First-principles data

When ScNbCS (R3m) is calculated with PBEsol, the DOS near E_F (about ±0.4 eV) is 0.366 states/eV per atom. When Ga_Sn in Sn3La5 (P63/mcm, No. 193) (16.7% Ga) is calculated with PBEsol, the DOS near E_F (about ±0.4 eV) is 1.138 states/eV per atom. When As_P in Fe4LaP12 (Im-3, No. 204) (1 in 24) is calculated with PBE (remark: doubtful), the DOS near E_F (about ±0.4 eV) is 0.308 states/eV per atom. When neutral H_i in MoAl7 (Pm-3, No. 200) (32-atom cell) is calculated with PBEsol, the DOS near E_F (about ±0.4 eV) is 0.273 states/eV per atom. We ran revPBE on ZrTa4C5 (R-3m) and found that its DOS near E_F (about ±0.4 eV) is 0.291 states/eV per atom. When neutral V_Sn (site 1 of 2) in ordered Sn0.25Ge0.125Si0.625 (R3m, No. 160) (32-atom cell) is calculated with WC, the DOS near E_F (about ±0.4 eV) is 0.131 states/eV per atom. We ran SCAN on Sn substituting for Si in NiSi2 (Fm-3m) (1 in 16) and found that its DOS near E_F (about ±0.4 eV) is 0.282 states/eV per atom. We ran revPBE on AlTiO3 (R3c, No. 161) and found that its DOS near E_F (about ±0.4 eV) is 0.493 states/eV per atom, its spin polarisation near the Fermi level is 96.87 % and its maximum local spin moment is 0.796 μB.